Computed values

## (1 0 1) La4PdZn surface (space group No. 124), 7.0 Å film
DFT (PBEsol) results
mean distance to the nearest neighbour: 2.981 Å
distance between the film's outermost nuclei: 5.293 Å
shortest distance between two atoms: 2.889 Å

## InGa4P4Sb (space group No. 44)
PET-OMat-S (machine-learned potential) results
energy of formation: -0.29 eV per atom

## TeSO4 (space group No. 46)
MS2 results
remark: doubtful: it includes the strain energy of another functional's geometry
energy of formation: -1.14 eV per atom

## AlB3N4 (space group P-43m), neutral N interstitial, 32-atom cell, from the pure elements
PBEsol+D3(BJ) results
remark: doubtful: it includes the strain energy of another functional's geometry
defect formation energy: 4.86 eV